Computed values

Within r²SCAN+SOC, Zr incorporated on the Sc sublattice (Zr(Sc)) (site 3 of 3) in YSc₃Cu₄ [P4/mmm, no. 123] (1 in 12) is found to have a substitution energy of 0.3 eV.
Te incorporated on the Se sublattice (Te(Se)) (site 2 of 2) in Cd₃SSe₂ [P31m, no. 157] (1 in 12) was studied in HSE06 (remark: doubtful: it includes the strain energy of another functional's geometry), where its substitution energy equals 0.4 eV.
Within HSE06, Cr incorporated on the vanadium sublattice (Cr(V)) in VP₂O₇ [P2₁, no. 4] (1 in 4) is found to have a substitution energy of 2.4 eV.
Se incorporated on the P sublattice (Se(P)) (site 2 of 2) in Hg₂Ge₂P₃As [C2, no. 5] (1 in 12) was studied in SCAN+rVV10 (remark: doubtful: it includes the strain energy of another functional's geometry), where its substitution energy equals 0.1 eV.
Sb incorporated on the Sn sublattice (Sb(Sn)) in Ag₄Sn₂Se₅ [C2/m, no. 12] (1 in 6) was studied in HSE06 (remark: doubtful: it includes the strain energy of another functional's geometry), where its substitution energy equals 0.3 eV.
Ge substituting for Sn (site 2 of 2) in Ti2Sn3Se10 [P-1] (1 in 6) was studied in LDA (remark: doubtful: it includes the strain energy of another functional's geometry), where its substitution energy equals 0.4 eV.
Ga incorporated on the Si sublattice (Ga(Si)) in γ-Y₂Si₂O₇ [P2₁/c, no. 14] (1 in 8) was studied in PET-OMat-S (machine-learned potential), where its substitution energy equals 4.5 eV.
Cu incorporated on the Pb sublattice (Cu(Pb)) in PbO [I4/m, no. 87] (1 in 12) was studied in r2SCAN (remark: doubtful: it includes the strain energy of another functional's geometry), where its substitution energy equals 1.5 eV.
Bi incorporated on the Hg sublattice (Bi(Hg)) in HgZn₂S₃ [P2₁, no. 4] (1 in 4) was studied in r²SCAN+D4, where its substitution energy equals 1.2 eV.
Within HSE06, Tl substituting for Ga in Co2Ga2Ge [P-3m1] (1 in 12) (remark: doubtful: it includes the strain energy of another functional's geometry) is found to have a substitution energy of 1.8 eV.
Within SCAN, Ag substituting for Ru (site 1 of 3) in Ru2Ge3 [P-4c2] (1 in 16) (remark: doubtful: it includes the strain energy of another functional's geometry) is found to have a substitution energy of 3.5 eV.
Ni substituting for Sn in 2H-SnS2 [P-3m1] (1 in 9) was studied in HSE06 (remark: doubtful: it includes the strain energy of another functional's geometry), where its substitution energy equals 1.1 eV.